{"compound": "gas-phase protolysis SiH(N(CH3)2)3 + HCl → SiCl(N(CH3)2)3 + H2", "method": "ωB97X-D3(BJ)", "reaction entropy at 298 K and 1 bar [J/(mol K)]": -19.6, "zero-point contribution to the reaction enthalpy [kJ/mol]": -7.6}
{"compound": "hexagonal vanadium aluminium carbide (V2AlC)", "space_group": "P63/mmc, hexagonal", "system": "Cl_i center, in 1 bar HCl + 1 bar H2, provided no compound precipitates", "method": "RPBE on rescaled r²SCAN geometries", "remark": "not checked against measurements", "log10 of the solubility in Cl atoms per host atom (100 °C)": -64.7, "log10 of the solubility in Cl atoms per host atom (400 °C)": -38.5, "log10 of the solubility in Cl atoms per host atom (800 °C)": -26.3}
{"compound": "(101) surface of α-cristobalite SiO2 with a single-silanol density of 4.9 nm⁻²", "system": "B atom (in BBr2; bonded to 2 Br, and to O of the surface) of the adsorbed product of the step O-H* + BBr3 → O-BBr2* + HBr, surface coverage 0.61 nm⁻²", "method": "PBEsol ΔSCF on r²SCAN+rVV10 geometries", "remark": "its lab check passed, but had no case like this; the product may have lower forms", "core-level B 1s binding energy (from the vacuum level of the adsorbate-free surface, calibrated to one measured line) [eV]": 198.79}
{"compound": "monoclinic zirconium(IV) oxide", "space_group": "P21/c, monoclinic", "system": "Tc_Zr center, charge 0, spin 3/2, about C1 symmetry, nucleus: O with 1 Tc at 2.12 Å and 3 Zr at 2.16 to 2.29 Å, 2.12 Å from the atom with the most spin", "method": "hybrid DFT (HSE06)", "principal ¹⁷O hyperfine value (smallest in size) [MHz]": 0.45, "principal ¹⁷O hyperfine value (middle in size) [MHz]": -4.71, "principal ¹⁷O hyperfine value (largest in size) [MHz]": -5.68, "core-polarization part of the isotropic ¹⁷O hyperfine coupling [MHz]": 1.61}
{"compound": "Ga monomer on Pd(100)", "method": "transition-state theory on r²SCAN+rVV10 with PBEsol's prefactor", "remark": "this method missed its lab check on barriers; the slab's magnetism may be an artefact; the prefactor is assumed, and may be tenfold off", "rate per path of exchange with a surface atom (25 °C) [s⁻¹]": 1.0, "rate per path of exchange with a surface atom (100 °C) [s⁻¹]": 380, "rate per path of exchange with a surface atom (250 °C) [s⁻¹]": 310000, "rate per path of exchange with a surface atom (400 °C) [s⁻¹]": 1.3e+07}
{"compound": "Zr(MeCp)(CH3) adsorbed on Si-terminated ZrSi2(021) (axes c < a < b)", "method": "rev-vdW-DF2", "net Bader charge on the adsorbate [e]": 0.52, "work function change on adsorption (one adsorbate per 0.92 nm²) [eV]": -0.90, "highest harmonic wavenumber of the adsorbate [cm-1]": 3143}
{"compound": "amorphous GeS2", "system": "one Ne atom, at one cell's lowest site, centred 3.22 Å from the nearest atom of the undisturbed glass, closest contact Ne to S 3.23 Å", "method": "r²SCAN+rVV10", "remark": "not checked against measurements; a learned potential made the glass; a lower site may be missing", "solution energy (from the free gas, negative if bound) [eV]": -0.13, "zero-point correction to the solution energy [eV]": 0.01}
{"compound": "wurtzite AlN", "space_group": "P63mc", "system": "S on N's site next to Zr on Al's site, charge -1, spin 1/2, about C1 symmetry", "method": "DD-PBE0 on HSE06 geometries", "remark": "the ground state is unsure", "net spin on all the Al atoms [electrons]": 0.25, "net spin on all the N atoms [electrons]": 0.20, "net spin on all the S atoms [electrons]": 0.06, "net spin on all the Zr atoms [electrons]": 0.48}
{"compound": "bare C-type (bixbyite) In2O3(111)", "system": "etch step *OH + *OH → *O + H2O(g) (H2O forming from OH and a neighbouring OH; once the site has reacted with 2 HF), computational cell spanning 1.78 nm² in the surface plane", "method": "HSE06-D3(BJ)//r²SCAN+rVV10", "remark": "not checked against measurements; a better way to the gas may need less; the initial surface may have a lower form", "overall barrier (largest rise from any state to a later one, desorption included) [eV]": 2.67}
{"compound": "reaction Si2H6* + Cl* → SiH3SiH2* + HCl* on Si-terminated IrSi(011) (axes b < a < c) precovered with 8.9 Cl per nm²", "system": "1.57 nm² of surface per periodic cell", "method": "r²SCAN+rVV10//rev-vdW-DF2", "remark": "the same calculation in rev-vdW-DF2 missed its lab check on clean surfaces' barriers; it binds differently on the clean surface", "energy of the transition state less that on the clean surface, both relative to the gas [eV]": 1.58}
{"compound": "amorphous In-Ga-Zn-O (In:Ga:Zn = 2:1:3)", "system": "O atom (bonded to 2 Ga and 1 Zn; 3.10 Å from the defect) at interstitial H (charge +1; as a hydroxyl; nearest metals Ga at 2.5 Å, In at 2.5 Å, Ga at 2.8 Å, Zn at 2.9 Å and In at 2.9 Å)", "method": "DFT (r2SCAN)", "remark": "not checked against measurements; a learned potential made the glass; without the cell's charged background, about 0.2 eV higher per unit of positive charge; with the core hole its sign may differ", "initial-state O 1s binding-energy shift (relative to its element's mean in the defect-free film) [eV]": 0.43, "initial-state O 1s binding-energy shift (relative to the same atom without the defect) [eV]": -0.02}
{"compound": "8-cation-layer α-Al2O3(01-12) slab (corundum, R-3c) in vacuum", "system": "(a, b, c) = (4.8, 4.8, 13.0) Å for indexing, 2:1 Cl-for-O exchange on both faces, 1 O replaced per face per 24 Å² cell", "method": "one-shot HSE06 on r²SCAN+rVV10 orbitals and geometries", "remark": "this method missed its lab check; the k-mesh can miss a band edge", "ionisation energy (from the bulk band edge, mean of both faces) [eV]": 9.91}